r2SCAN run on (101) β-silver cadmium iodide surface [I4̄2m, #121], slab thickness = 11.3 Å finished: valence band maximum below the vacuum level = 6.32 eV
PBEsol run on (112̄0) cadmium sulphide surface [R3m, #160], slab thickness = 4.1 Å finished: valence band maximum below the vacuum level = 6.04 eV; vs measured: CdS (P63mc): ionisation energy = 7.21 eV
PBEsol run on alpha-TeVO4 [P21/c], (001) surface, 18.1 Å film finished: valence band maximum below the vacuum level = 4.84 eV
optB88-vdW run on (112̄0) RbBrF₂ surface [R3̄m, #166], slab thickness = 9.1 Å finished: valence band maximum below the vacuum level = 6.18 eV
EV93 run on (010) alpha-ruthenium tetraphosphide surface, slab thickness = 9.3 Å finished: valence band maximum below the vacuum level = 4.86 eV
HSE06 run on (001) YScN₂ surface [I4₁/amd, #141], slab thickness = 13.9 Å finished: valence band maximum below the vacuum level = 3.72 eV
rev-vdW-DF2 run on (100) titanium(II) sulfide surface [I4₁md, #109], slab thickness = 11.2 Å finished: valence band maximum below the vacuum level = 4.67 eV
PBEsol run on (112̄0) Cd₄HgSTe₄ surface [R3m, #160], slab thickness = 4.5 Å finished: valence band maximum below the vacuum level = 5.37 eV
rVV10 run on ordered WS₁.₅Te₀.₅ [P2/m, #10], 2D sheet, 2L finished: valence band maximum below the vacuum level = 5.76 eV
PBEsol run on (010) ordered Cd₀.₂Hg₀.₈S surface [Cm, #8], slab thickness = 4.2 Å finished: valence band maximum below the vacuum level = 5.59 eV
r2SCAN run on Hg3ZrSe2Br6 [P21/c], (001) surface, 20.3 Å film finished: valence band maximum below the vacuum level = 6.17 eV
LDA run on (001) GeSi₅ surface [P2/c, #13], H-terminated 12.3 Å slab finished: valence band maximum below the vacuum level = 5.12 eV